Simulation summary

[r2SCAN+rVV10] BeSnP2 (I-42d): mass density = 3.99 g/cm3, energy relative to the most stable decomposition products = 0 meV/atom, cohesive energy Ec = 3.91 eV atom⁻¹
[r2SCAN] F7Lu2Na (R-3m, #166): mass density = 6.23 g/cm3, energy relative to the most stable decomposition products = 59 meV/atom, cohesive energy Ec = 5.66 eV atom⁻¹
[r2SCAN] calcium metastannate (I4/mcm, #140): mass density = 5.48 g/cm3, energy relative to the most stable decomposition products = 66 meV/atom, cohesive energy Ec = 5.21 eV atom⁻¹ [expt.: CaSnO3 (perovskite type, Pnma): density = 5.572 g/cm³ (X-ray cell volume)]
[r2SCAN] Y2AuGa3 (P3m1): mass density = 7.79 g/cm3, energy relative to the most stable decomposition products = 29 meV/atom, cohesive energy Ec = 4.18 eV atom⁻¹, density of states at the Fermi energy = 0.20 per eV per atom
[r2SCAN+D4] Sb4O5I2 (P21/c): mass density = 5.47 g/cm3, energy relative to the most stable decomposition products = 6 meV/atom
[r2SCAN] GePdV6 (Pm-3, #200): mass density = 7.32 g/cm3, energy relative to the most stable decomposition products = 27 meV/atom, cohesive energy Ec = 4.73 eV atom⁻¹, density of states at the Fermi energy = 1.14 per eV per atom
[r2SCAN+rVV10] dialuminum trisulfide (R-3c, #167): mass density = 2.91 g/cm3, energy relative to the most stable decomposition products = 28 meV/atom, cohesive energy Ec = 4.58 eV atom⁻¹ [expt.: density = 2.36 g/cm³ (γ); Al2S3 (P61): cohesive energy = 4.59 eV per atom (heats of formation)]
[r2SCAN] CoFeGaV (F-43m, #216): mass density = 8.25 g/cm3, energy relative to the most stable decomposition products = 23 meV/atom, cohesive energy Ec = 4.45 eV atom⁻¹, density of states at the Fermi energy = 0.35 per eV per atom
[r2SCAN+rVV10] ordered InAs0.25P0.75 (I-42m, #121): mass density = 4.98 g/cm3, energy relative to the most stable decomposition products = 2 meV/atom, cohesive energy Ec = 3.39 eV atom⁻¹
[r2SCAN] AlAuCu4 (C2/m, #12): mass density = 10.22 g/cm3, energy relative to the most stable decomposition products = 13 meV/atom, cohesive energy Ec = 3.92 eV atom⁻¹, density of states at the Fermi energy = 0.29 per eV per atom
[r2SCAN] L12 Al3Ho: mass density = 5.44 g/cm3, energy relative to the most stable decomposition products = 7 meV/atom, density of states at the Fermi energy = 0.27 per eV per atom [expt.: density = 5.324 g/cm³ (cubic, X-ray density)]
[r2SCAN] Hf7B6CN2 (Cmmm): mass density = 12.32 g/cm3, energy relative to the most stable decomposition products = 47 meV/atom, cohesive energy Ec = 7.38 eV atom⁻¹, density of states at the Fermi energy = 0.26 per eV per atom
[r2SCAN+U] Bi4Fe3MnO12 (P1, #1): mass density = 8.27 g/cm3, energy relative to the most stable decomposition products = 17 meV/atom
[r2SCAN] Au5Ca4Ge3 (Cm, #8): mass density = 8.83 g/cm3, energy relative to the most stable decomposition products = 2 meV/atom, cohesive energy Ec = 3.87 eV atom⁻¹, density of states at the Fermi energy = 0.35 per eV per atom
[r2SCAN+rVV10] příbramite (copper antimony diselenide): mass density = 6.06 g/cm3, energy relative to the most stable decomposition products = -8 meV/atom, cohesive energy Ec = 3.33 eV atom⁻¹
[r2SCAN] Cu3Mn (Pm-3m, #221): mass density = 8.23 g/cm3, energy relative to the most stable decomposition products = 51 meV/atom, cohesive energy Ec = 3.72 eV atom⁻¹, density of states at the Fermi energy = 0.45 per eV per atom
[r2SCAN+rVV10] CsHoTe2 (P63/mmc): mass density = 6.00 g/cm3, energy relative to the most stable decomposition products = -84 meV/atom
[r2SCAN+rVV10] 16H polytype of cadmium diiodide (P63mc, #186): mass density = 5.65 g/cm3, energy relative to the most stable decomposition products = -80 meV/atom, cohesive energy Ec = 2.12 eV atom⁻¹ [expt.: CdI2 (phase not stated): cohesive energy = 1.82 eV per atom (heats of formation); CdI2 (α, hexagonal): density = 5.67 g/cm³ (303 K)]
[r2SCAN+rVV10] AgCd2InSe4 (Pmn21): mass density = 5.65 g/cm3, energy relative to the most stable decomposition products = 2 meV/atom, cohesive energy Ec = 3.02 eV atom⁻¹
[r2SCAN+U] strontium metavanadate (Pnma, #62): mass density = 4.22 g/cm3, energy relative to the most stable decomposition products = -5 meV/atom
[r2SCAN] AuSeY2 (R-3m, #166): mass density = 7.50 g/cm3, energy relative to the most stable decomposition products = 52 meV/atom, cohesive energy Ec = 5.00 eV atom⁻¹, density of states at the Fermi energy = 0.57 per eV per atom
[r2SCAN] La3Pd4 (R-3, #148): mass density = 8.51 g/cm3, energy relative to the most stable decomposition products = 8 meV/atom, cohesive energy Ec = 4.88 eV atom⁻¹, density of states at the Fermi energy = 0.60 per eV per atom
[r2SCAN] CdAlSbTe (R3m): mass density = 5.03 g/cm3, energy relative to the most stable decomposition products = 18 meV/atom, cohesive energy Ec = 2.77 eV atom⁻¹
[optB86b-vdW] 1T-rhodium ditelluride (P-3m1, #164): mass density = 8.22 g/cm3, energy relative to the most stable decomposition products = 27 meV/atom, density of states at the Fermi energy = 0.56 per eV per atom [expt.: density = 8.26 g/cm³ (X-ray density)]